{"formula": "α-quartz SiO2(0001) with 9.7 geminal silanols per nm², after 6.3 exchanges per nm² of OH for Cl", "case": "one impact of a neutral 25 eV Ar atom, incident along the normal, on a line that passes 1.52 Å from Cl 0.7 Å above the top and 1.33 Å from O 2.2 Å below the top, slab at 0 K, depths below the host's highest atom, negative above it", "xc": "r2SCAN molecular dynamics", "remark": "one trajectory, not a mean", "slab kinetic energy at 1.2 fs [eV]": 0.00, "slab kinetic energy at 7.1 fs [eV]": 0.00, "slab kinetic energy at 13 fs [eV]": 0.01, "slab kinetic energy at 19 fs [eV]": 0.15, "slab kinetic energy at 25.2 fs [eV]": 1.42, "slab kinetic energy at 32.1 fs [eV]": 3.66}
{"formula": "cubic strontium titanium oxide", "sg": "Pm-3m, cubic", "case": "Sr-site Re (Re_Sr)", "xc": "HSE06", "remark": "an unsure finite-size correction", "zero-phonon line (ZPL) for electron capture at q = +5 [eV]": 1.75, "relaxation energy E_rel (electron capture, initial charge +5) [eV]": 0.97, "average phonon energy ⟨ħω⟩ for electron trapping at a defect of charge +5 [meV]": 78, "lower bound on the HR factor for electron capture at charge +5": 12.5, "classical barrier for nonradiative electron capture in the +5 charge state [eV]": 0.16, "vertical emission energy for radiative electron capture by the +5 state [eV]": 0.78}
{"formula": "SiH2I2* dissociation to SiHI2* + H* on the Ru/Si termination of CsCl-type RuSi(110), I-precovered at 5.1 nm⁻²", "case": "0.97 nm² cell", "xc": "harmonic transition-state theory on rev-vdW-DF2", "remark": "this method missed its lab check on clean surfaces' barriers; the layer rearranges into a higher form than its reference, and a lower one may exist", "log10 of the site-normalized backward rate constant in s⁻¹ at unit coverages, 300 °C": 7.7}
{"formula": "short-circuited NbN(111)/Pca2_1-Hf0.5Zr0.5O2(001)/NbN(111) heterostructure with each electrode terminated by its N plane", "case": "8 cation planes thick, ordered alloy, rock-salt NbN strained to fit the film, abrupt single-domain model, polarization counted from cubic fluorite", "xc": "PBEsol with a finer k-mesh on r2SCAN+rVV10 geometries", "remark": "the same calculation in HSE06 missed its lab check; an electrode reconstructed", "hole barrier height for polarization directed toward the interface [eV]": 0.74}